DFT results

crystal & space group & method & remark & result \\
\hline
HfAl$_4$C$_4$ & P$\bar{3}$m1, No. 164 & r2SCAN & - & equilibrium crystal shape (ECS) elongation 1; degree of flatness of the equilibrium particle shape 1.37; relative area of the most exposed facet family in the Wulff construction 60 %; mean surface energy of the equilibrium morphology 1.51 J m⁻²; formation energy E$_f$ of 5 nm NPs -0.248 eV per atom; particle sphericity from the Wulff construction 0.83 \\
lutetium oxide hydroxide & P2$_1$/m, No. 11 & r2SCAN & - & equilibrium crystal shape (ECS) elongation 1.19; degree of flatness of the equilibrium particle shape 1.96; relative area of the most exposed facet family in the Wulff construction 37 %; mean surface energy of the equilibrium morphology 0.64 J m⁻²; formation energy E$_f$ of 5 nm NPs -2.778 eV per atom; particle sphericity from the Wulff construction 0.82 \\
BaTaO$_3$ & Pm$\bar{3}$m, No. 221 & r2SCAN & - & equilibrium crystal shape (ECS) elongation 1; degree of flatness of the equilibrium particle shape 1; mean surface energy of the equilibrium morphology 1.28 J m⁻²; formation energy E$_f$ of 5 nm NPs -3.009 eV per atom; particle sphericity from the Wulff construction 0.98 \\
SrLaMnAlO$_6$ & P4/nmm, No. 129 & r2SCAN+rVV10 & - & equilibrium crystal shape (ECS) elongation 1; degree of flatness of the equilibrium particle shape 1.02; mean surface energy of the equilibrium morphology 1.80 J m⁻²; formation energy E$_f$ of 5 nm NPs -3.052 eV per atom; particle sphericity from the Wulff construction 0.94 \\
BiTe & P-3m1 & r2SCAN+rVV10 & - & equilibrium crystal shape (ECS) elongation 1; degree of flatness of the equilibrium particle shape 2.88; relative area of the most exposed facet family in the Wulff construction 57 %; mean surface energy of the equilibrium morphology 0.30 J m⁻²; formation energy E$_f$ of 5 nm NPs -0.123 eV per atom; particle sphericity from the Wulff construction 0.76 \\
RbYMnTe3 & Cmcm & r2SCAN+rVV10 & - & equilibrium crystal shape (ECS) elongation 1.07; degree of flatness of the equilibrium particle shape 1.66; relative area of the most exposed facet family in the Wulff construction 35 %; mean surface energy of the equilibrium morphology 0.42 J m⁻²; formation energy E$_f$ of 5 nm NPs -1.188 eV per atom; particle sphericity from the Wulff construction 0.87 \\
RbAg$_6$Cl$_{12}$ & R$\bar{3}$, No. 148 & r2SCAN+rVV10 & - & equilibrium crystal shape (ECS) elongation 1; degree of flatness of the equilibrium particle shape 1.17; relative area of the most exposed facet family in the Wulff construction 21 %; mean surface energy of the equilibrium morphology 0.31 J m⁻²; formation energy E$_f$ of 5 nm NPs -0.726 eV per atom; particle sphericity from the Wulff construction 0.96 \\
Hg$_4$Zr$_{11}$N$_{10}$ & R$\bar{3}$m, No. 166 & r2SCAN & - & equilibrium crystal shape (ECS) elongation 1; degree of flatness of the equilibrium particle shape 3.13; relative area of the most exposed facet family in the Wulff construction 62 %; mean surface energy of the equilibrium morphology 0.98 J m⁻²; formation energy E$_f$ of 5 nm NPs -1.416 eV per atom \\
Pd$_3$S$_2$ & R32, No. 155 & r2SCAN & with most of the surface rearranged & equilibrium crystal shape (ECS) elongation 1.05; degree of flatness of the equilibrium particle shape 1; relative area of the most exposed facet family in the Wulff construction 51 %; mean surface energy of the equilibrium morphology 0.60 J m⁻²; formation energy E$_f$ of 5 nm NPs -0.195 eV per atom; particle sphericity from the Wulff construction 0.95 \\
Zr$_2$Si$_2$SbTe & P2$_1$/m, No. 11 & r2SCAN & - & equilibrium crystal shape (ECS) elongation 1.06; degree of flatness of the equilibrium particle shape 1.23; relative area of the most exposed facet family in the Wulff construction 26 %; mean surface energy of the equilibrium morphology 1.09 J m⁻²; formation energy E$_f$ of 5 nm NPs -0.519 eV per atom; particle sphericity from the Wulff construction 0.93 \\
Cs3RbLi3Te3 & P4/nmm & r2SCAN+rVV10 & - & equilibrium crystal shape (ECS) elongation 1; degree of flatness of the equilibrium particle shape 2.97; relative area of the most exposed facet family in the Wulff construction 61 %; mean surface energy of the equilibrium morphology 0.17 J m⁻²; formation energy E$_f$ of 5 nm NPs -1.057 eV per atom \\
InSn$_2$Bi & Pmmn, No. 59 & r2SCAN+rVV10 & - & equilibrium crystal shape (ECS) elongation 1.15; degree of flatness of the equilibrium particle shape 1.04; relative area of the most exposed facet family in the Wulff construction 26 %; mean surface energy of the equilibrium morphology 0.56 J m⁻²; formation energy E$_f$ of 5 nm NPs 0.173 eV per atom; particle sphericity from the Wulff construction 0.94 \\